Computed values

We ran harmonic transition-state theory on RPBE//rev-vdW-DF2 on the reaction NiCp(NO)* → Ni(cyclo[CCHCHCHCH])(NO)* + H* on Si-terminated NiSi2(111) precovered with 7.8 H per nm² (periodic surface cell of 1.15 square nanometres) (remark: the layer rearranges into a higher form than its reference, and a lower one may exist; the surface itself rearranges; may be too fast, as any rise to the separated fragments isn't counted; the reactant is unbound in this method, so this means little) and found that its log10 of the forward rate constant in s⁻¹ at 200 °C is -3.1, its log10 of the forward rate constant in s⁻¹ at 300 °C is -0.3 and its log10 of the forward rate constant in s⁻¹ at 400 °C is 1.6.
When dissolved Ga in Nb4N3 in I4/mmm (rich limits set by the pure elements or spontaneous vacancies, ignoring other compounds) is calculated with RPBE on r2SCAN geometries (remark: not checked against measurements), the Nb-rich equilibrium activation enthalpy of interstitial diffusion, with its most stable site as the zero of energy is 4.76 eV and the N-rich equilibrium activation enthalpy of interstitial diffusion, with its most stable site as the zero of energy is 6.13 eV.
We ran PBEsol at r2SCAN's lattice on a Li atom occupying a Ga lattice site next to a Fe atom occupying a Ga lattice site in wurtzite GaN in P63mc (defect charge -2, Cs point symmetry) and found that its ⟨d(Li–N)⟩ over 4 N neighbors of the defect Li is 2.032 Å.
When the step MoF6* + B* → MoF5* + BF* on Mo(110) with a preadsorbed B coverage of 23.2 nm⁻² (periodic surface cell of 1.12 square nanometres) is calculated with RPBE//rev-vdW-DF2 (remark: this method puts whole depositions too far uphill; a ligand has nearly left the adsorbed molecule), the surface reaction energy ΔE, each adsorbate in its own cell is -1.14 eV.
When the reaction P2(g) → P2* (adsorption of a growth species) on clean (110)-oriented AlSb surface (1.61 nm² simulation cell) is calculated with HSE06-D3(BJ)//r2SCAN+rVV10 (remark: not checked against measurements; includes a rearrangement of the surface), the adsorption energy E_ads (negative if bound) is -1.70 eV.
We ran r2SCAN+rVV10 on surface-hydroxylated bixbyite Y2O3(111) (3.1 × 10¹⁴ bridging OH/cm²) after HCl uptake of 3.1 × 10¹⁴ cm⁻² (in-plane supercell area: 1.94 nm2) (remark: a rebuilt layer, which a real surface needn't reach) and found that its valence band maximum of the slab's upper half relative to vacuum is -6.12 eV and its conduction band minimum of the slab's upper half relative to vacuum is -1.75 eV.
When a single Bi adatom on the W(211) surface is calculated with transition-state theory on RPBE with PBEsol's prefactor (remark: the same calculation in r2SCAN+rVV10 missed its lab check on barriers), the adatom hop rate per path along the second-easiest diffusion direction at 25 °C is 1.9e-07 s⁻¹, the adatom hop rate per path along the second-easiest diffusion direction at 100 °C is 0.0011 s⁻¹, the adatom hop rate per path along the second-easiest diffusion direction at 250 °C is 23 s⁻¹ and the adatom hop rate per path along the second-easiest diffusion direction at 400 °C is 5500 s⁻¹.
When Al(CH3)I adsorbed on Al/Cu-terminated η2-CuAl(001) (axes b < c < a) is calculated with RPBE//rev-vdW-DF2 (remark: the same calculation in rev-vdW-DF2 missed its lab check), the reaction energy to form it from solid aluminum and gaseous CH4, HI and H2 is -0.90 eV.